[PBEsol, harmonic] AgCs₃Te₂ (Cmcm), element: Cs: lowest non-acoustic phonon frequency at Γ using the PBEsol functional (negative values denote imaginary modes) = 19 cm⁻¹, highest zone-centre vibrational frequency in PBEsol neglecting LO–TO splitting = 134 cm⁻¹, min ωph(q) over cell-doubling q (PBEsol, < 0 if imaginary) = -15 cm⁻¹, largest imaginary phonon frequency from PBEsol (shown as negative, 0 if none) = -15 cm⁻¹, upper edge of the PBEsol phonon spectrum = 144 cm⁻¹
[PBEsol, harmonic] ordered CsMg₀.₅Zn₀.₅Cl₃ (Fm3̄m): lowest non-acoustic phonon frequency at Γ using the PBEsol functional (negative values denote imaginary modes) = 58 cm⁻¹, highest zone-centre vibrational frequency in PBEsol neglecting LO–TO splitting = 278 cm⁻¹, min ωph(q) over cell-doubling q (PBEsol, < 0 if imaginary) = 47 cm⁻¹, largest imaginary phonon frequency from PBEsol (shown as negative, 0 if none) = 0 cm⁻¹, upper edge of the PBEsol phonon spectrum = 307 cm⁻¹, average phonon frequency (PBEsol) = 128 cm⁻¹
[PBEsol, harmonic] rubidium metaborate (Fd3̄m): lowest non-acoustic phonon frequency at Γ using the PBEsol functional (negative values denote imaginary modes) = 146 cm⁻¹, highest zone-centre vibrational frequency in PBEsol neglecting LO–TO splitting = 991 cm⁻¹, min ωph(q) over cell-doubling q (PBEsol, < 0 if imaginary) = 83 cm⁻¹, largest imaginary phonon frequency from PBEsol (shown as negative, 0 if none) = 0 cm⁻¹, upper edge of the PBEsol phonon spectrum = 1018 cm⁻¹, average phonon frequency (PBEsol) = 426 cm⁻¹
[PBEsol, harmonic] fcc scandium dihydride, element: H: lowest non-acoustic phonon frequency at Γ using the PBEsol functional (negative values denote imaginary modes) = 1022 cm⁻¹, highest zone-centre vibrational frequency in PBEsol neglecting LO–TO splitting = 1208 cm⁻¹, min ωph(q) over cell-doubling q (PBEsol, < 0 if imaginary) = 173 cm⁻¹, largest imaginary phonon frequency from PBEsol (shown as negative, 0 if none) = 0 cm⁻¹, upper edge of the PBEsol phonon spectrum = 1240 cm⁻¹, average phonon frequency (PBEsol) = 813 cm⁻¹
[PBEsol, harmonic] LaIrGe2 (Cmcm), element: Ge: lowest non-acoustic phonon frequency at Γ using the PBEsol functional (negative values denote imaginary modes) = 48 cm⁻¹, highest zone-centre vibrational frequency in PBEsol neglecting LO–TO splitting = 250 cm⁻¹, min ωph(q) over cell-doubling q (PBEsol, < 0 if imaginary) = 31 cm⁻¹, largest imaginary phonon frequency from PBEsol (shown as negative, 0 if none) = 0 cm⁻¹, upper edge of the PBEsol phonon spectrum = 251 cm⁻¹, average phonon frequency (PBEsol) = 139 cm⁻¹
[PBEsol, harmonic] KNaMg2F6 (R3): lowest non-acoustic phonon frequency at Γ using the PBEsol functional (negative values denote imaginary modes) = 32 cm⁻¹, highest zone-centre vibrational frequency in PBEsol neglecting LO–TO splitting = 503 cm⁻¹, min ωph(q) over cell-doubling q (PBEsol, < 0 if imaginary) = 45 cm⁻¹, largest imaginary phonon frequency from PBEsol (shown as negative, 0 if none) = 0 cm⁻¹, upper edge of the PBEsol phonon spectrum = 569 cm⁻¹, average phonon frequency (PBEsol) = 255 cm⁻¹
[PBEsol, harmonic] zirconium carbosulfide MAX phase: lowest non-acoustic phonon frequency at Γ using the PBEsol functional (negative values denote imaginary modes) = 108 cm⁻¹, highest zone-centre vibrational frequency in PBEsol neglecting LO–TO splitting = 586 cm⁻¹, min ωph(q) over cell-doubling q (PBEsol, < 0 if imaginary) = 66 cm⁻¹, largest imaginary phonon frequency from PBEsol (shown as negative, 0 if none) = 0 cm⁻¹, upper edge of the PBEsol phonon spectrum = 586 cm⁻¹, average phonon frequency (PBEsol) = 311 cm⁻¹
[PBEsol, harmonic] K2PbSnO3 (R3m): lowest non-acoustic phonon frequency at Γ using the PBEsol functional (negative values denote imaginary modes) = -103 cm⁻¹, highest zone-centre vibrational frequency in PBEsol neglecting LO–TO splitting = 672 cm⁻¹, min ωph(q) over cell-doubling q (PBEsol, < 0 if imaginary) = -104 cm⁻¹, largest imaginary phonon frequency from PBEsol (shown as negative, 0 if none) = -104 cm⁻¹, upper edge of the PBEsol phonon spectrum = 704 cm⁻¹
[PBEsol, harmonic] Sn₂CuPd (P3̄m1): lowest non-acoustic phonon frequency at Γ using the PBEsol functional (negative values denote imaginary modes) = 119 cm⁻¹, highest zone-centre vibrational frequency in PBEsol neglecting LO–TO splitting = 223 cm⁻¹, min ωph(q) over cell-doubling q (PBEsol, < 0 if imaginary) = 45 cm⁻¹, largest imaginary phonon frequency from PBEsol (shown as negative, 0 if none) = 0 cm⁻¹, upper edge of the PBEsol phonon spectrum = 234 cm⁻¹, average phonon frequency (PBEsol) = 128 cm⁻¹
[PBEsol, harmonic] GaZn₂SbN₄ (I4̄), element: Sb: lowest non-acoustic phonon frequency at Γ using the PBEsol functional (negative values denote imaginary modes) = 150 cm⁻¹, highest zone-centre vibrational frequency in PBEsol neglecting LO–TO splitting = 674 cm⁻¹, min ωph(q) over cell-doubling q (PBEsol, < 0 if imaginary) = 99 cm⁻¹, largest imaginary phonon frequency from PBEsol (shown as negative, 0 if none) = 0 cm⁻¹, upper edge of the PBEsol phonon spectrum = 707 cm⁻¹, average phonon frequency (PBEsol) = 370 cm⁻¹
[PBEsol, harmonic] K4OCl2 (I4/mmm): lowest non-acoustic phonon frequency at Γ using the PBEsol functional (negative values denote imaginary modes) = -11 cm⁻¹, highest zone-centre vibrational frequency in PBEsol neglecting LO–TO splitting = 294 cm⁻¹, min ωph(q) over cell-doubling q (PBEsol, < 0 if imaginary) = -48 cm⁻¹, largest imaginary phonon frequency from PBEsol (shown as negative, 0 if none) = -48 cm⁻¹, upper edge of the PBEsol phonon spectrum = 350 cm⁻¹
[PBEsol, harmonic] TaNaN₂ (R3̄m): lowest non-acoustic phonon frequency at Γ using the PBEsol functional (negative values denote imaginary modes) = 65 cm⁻¹, highest zone-centre vibrational frequency in PBEsol neglecting LO–TO splitting = 664 cm⁻¹, min ωph(q) over cell-doubling q (PBEsol, < 0 if imaginary) = -19 cm⁻¹, largest imaginary phonon frequency from PBEsol (shown as negative, 0 if none) = -19 cm⁻¹, upper edge of the PBEsol phonon spectrum = 701 cm⁻¹
[PBEsol, harmonic] Nb₃Ti (Cmcm): lowest non-acoustic phonon frequency at Γ using the PBEsol functional (negative values denote imaginary modes) = 110 cm⁻¹, highest zone-centre vibrational frequency in PBEsol neglecting LO–TO splitting = 234 cm⁻¹, min ωph(q) over cell-doubling q (PBEsol, < 0 if imaginary) = 56 cm⁻¹, largest imaginary phonon frequency from PBEsol (shown as negative, 0 if none) = 0 cm⁻¹, upper edge of the PBEsol phonon spectrum = 234 cm⁻¹, average phonon frequency (PBEsol) = 149 cm⁻¹
[PBEsol, harmonic] Be₄Li₃Si₄ (I4/mmm), element: Li: lowest non-acoustic phonon frequency at Γ using the PBEsol functional (negative values denote imaginary modes) = 117 cm⁻¹, highest zone-centre vibrational frequency in PBEsol neglecting LO–TO splitting = 532 cm⁻¹, min ωph(q) over cell-doubling q (PBEsol, < 0 if imaginary) = 61 cm⁻¹, largest imaginary phonon frequency from PBEsol (shown as negative, 0 if none) = 0 cm⁻¹, upper edge of the PBEsol phonon spectrum = 561 cm⁻¹, average phonon frequency (PBEsol) = 321 cm⁻¹
[PBEsol, harmonic] CdTi₃B₄ (R3̄m): lowest non-acoustic phonon frequency at Γ using the PBEsol functional (negative values denote imaginary modes) = 79 cm⁻¹, highest zone-centre vibrational frequency in PBEsol neglecting LO–TO splitting = 915 cm⁻¹, min ωph(q) over cell-doubling q (PBEsol, < 0 if imaginary) = 36 cm⁻¹, largest imaginary phonon frequency from PBEsol (shown as negative, 0 if none) = 0 cm⁻¹, upper edge of the PBEsol phonon spectrum = 916 cm⁻¹, average phonon frequency (PBEsol) = 455 cm⁻¹